DFT results

Task: estimate the rev-vdW-DF2 result for the transition-state structure for C diffusing into NiAl(100) (Al termination) (1.5 C atoms/nm², between its most stable site on the surface and that up to 2.15 Å deep) (remark: the saddle leads to a state with a displaced host atom).
Answer: C height above the topmost atoms of the clean surface -0.77 Å, shortest C–Ni distance 1.99 Å, shortest C–Al distance 2.01 Å and C Bader charge -1.55 e